Simulation summary

compound  symmetry  case  functional  remark  result
melilite-type Be<sub>2</sub>Y<sub>2</sub>SiO<sub>7</sub>  -  -  r2SCAN+D3(BJ)  -  heat of formation -3.49 eV per atom
N6 Ti4 V1 Zr1  P1, no. 1  neutral vacancy on the N sublattice (v<sub>N</sub>) (next to 3 Ti, 2 V and 1 Zr), supercell size: 36 atoms, reference: pure elements  GGA-PBEsol  -  formation enthalpy 2.36 eV
Al5 Ru6 Ta1  C2/m, no. 12  Ru-site Ni (Ni<sub>Ru</sub>) (next to 7 Al, 6 Ru and 1 Ta), site fraction 1/18  GGA-PBEsol  -  ΔE<sub>sub</sub> -0.18 eV
Pt1 Ta1  P4/nmm, no. 129  -  r²SCAN  -  mean density of states in a window of roughly ±0.4 eV centred on E<sub>F</sub> 0.457 states/eV per atom
fluorite-type mercury difluoride (110) surface  -  film thickness 21.5 Å  BEEF-vdW  doubtful: it includes the strain energy of another functional's geometry  surface formation energy 0.40 J m⁻²
Mo1 Nb1 S8 Sn2  Pmm2, no. 25  -  DFT-LDA  -  mean density of states in a window of roughly ±0.4 eV centred on E<sub>F</sub> 0.490 states/eV per atom
Co3 Ni2 Pd1  P4/mmm, no. 123  -  GGA-PBEsol  -  total magnetic moment per atom 1.13 Bohr magnetons per atom
Al1 Fe5 Ti4  P4/mmm, no. 123  -  r2SCAN+rVV10  -  mean density of states in a window of roughly ±0.4 eV centred on E<sub>F</sub> 0.484 states/eV per atom
Ba1 Si1 Sr1  Pnma, no. 62  -  MACE-MPA-0 (machine-learned potential)  -  average volume per atom 35.5 A^3/atom
Ga4 S1 Se2 Te1  P2/m, no. 10  -  HSE06+D3  -  average volume per atom 25.6 A^3/atom
Ba1 Co1 O8 Te2 (100) surface  C2/m, no. 12  film thickness 8.4 Å  HSE  -  valence band maximum below the vacuum level 7.15 eV
Fe2 Ni9 Ta1  P4/mmm, no. 123  neutral vacancy on the Ni sublattice (V<sub>Ni</sub>) (site 1 of 4), 48-atom simulation cell  r²SCAN  -  mean radial shift ⟨Δr⟩ of the defect's first neighbours (negative if inward) -0.026 Å; maximum atomic displacement in the host lattice 0.091 Å
Ag2 Al2 Se3 Te1  C2, no. 5  -  HSE  -  average volume per atom 26.2 A^3/atom
C6 Mo1 Si5  P3m1, no. 156  neutral vacancy on the Si sublattice (V<sub>Si</sub>) (site 1 of 5), 48-atom simulation cell  HSE  -  mean density of states in a window of roughly ±0.4 eV centred on E<sub>F</sub> 0.125 states/eV per atom
Li3 Nb4 O12 Sr1  Im-3, no. 204  neutral vacancy on the O sublattice (V<sub>O</sub>), 40-atom simulation cell  r²SCAN  -  mean density of states in a window of roughly ±0.4 eV centred on E<sub>F</sub> 0.198 states/eV per atom
wurtzite BeSe  P63mc  -  MS2  -  onset energy of strong light absorption (abs. coeff. 10/μm) 5.208 eV; optical reflectivity at a wavelength of 589 nm 18.11 %; real part of the complex refractive index at 589 nm 2.482; optical extinction coefficient at a wavelength of 589 nm 0.000; real part of the complex refractive index at 193 nm 4.118; optical extinction coefficient at a wavelength of 193 nm 2.637
Nb1 Pt2  Immm, no. 71  Pt-site Ga (Ga<sub>Pt</sub>), site fraction 1/18  r2SCAN+SOC  -  mean density of states in a window of roughly ±0.4 eV centred on E<sub>F</sub> 0.514 states/eV per atom
MgCo4Sn6  I-42m  -  r²SCAN  -  average volume per atom 18.4 A^3/atom
Al2 In1 Sb3 (100) surface  C2, no. 5  film thickness 13.3 Å  HSE  -  valence band maximum below the vacuum level 5.09 eV
Pt1 Rh1 Ru3  P3m1, no. 156  -  PET-MAD-S 1.6 (machine-learned potential)  -  bulk modulus B 270 GPa
Ag1 La1 Sb1  P6<sub>3</sub>/mmc, no. 194  Sb-site Bi (Bi<sub>Sb</sub>), site fraction 1/12  optB88-vdW  -  theoretical gap between the highest occupied and lowest unoccupied levels 0.000 eV
TiRhPtZn  I-4m2  -  HSE  doubtful: it includes the strain energy of another functional's geometry  heat of formation -0.99 eV per atom
InGa4AsSb4  Cm  neutral As interstitial, 30-atom cell, from the pure elements  PET-OMat-S (machine-learned potential)  -  formation enthalpy 2.11 eV
SrScP  -  (100) film, about 10 Å thick (on the ordered crystal's own axes)  EV93  -  mean density of states in a window of roughly ±0.2 eV centred on E<sub>F</sub> 0.816 states/eV per atom
MoPt8  I4/mmm  (100) surface, 8.3 Å film  DFT-LDA  -  vacuum work function 5.59 eV
ScPdGa  P-6m2  neutral Pd vacancy, 36-atom cell  r²SCAN  -  mean density of states in a window of roughly ±0.4 eV centred on E<sub>F</sub> 0.561 states/eV per atom
Sb1 Sc1 Sr1  P4/nmm, no. 129  -  HSE  -  mean density of states in a window of roughly ±0.2 eV centred on E<sub>F</sub> 0.465 states/eV per atom
Au4 Cu3 In1  C2/m, no. 12  neutral antisite Cu on the Au sublattice (Cu<sub>Au</sub>), supercell size: 32 atoms, reference: pure elements  GGA-PBEsol  doubtful: it relaxed to a cell whose proportions differ from the given one's by over 8%  formation enthalpy 0.24 eV
B4PAs2Sb  Cm  Te substituting for As (site 1 of 2), 1 in 12  r2SCAN+SOC  doubtful: it includes the strain energy of another functional's geometry  ΔE<sub>sub</sub> 2.61 eV
Ti6Al2O  -  (0001) film, about 9 Å thick (on the ordered crystal's own axes), with Hf for the outermost Ti  TASK  -  vacuum work function 3.83 eV
Ag1 Al1 Pd1 Pt1  P4mm, no. 99  Al-site Cd (Cd<sub>Al</sub>), site fraction 1/8  optB88-vdW  -  mean density of states in a window of roughly ±0.4 eV centred on E<sub>F</sub> 0.270 states/eV per atom
S3 Se3 Ta4  Pm, no. 6  -  HISS+SOC  -  average volume per atom 18.8 A^3/atom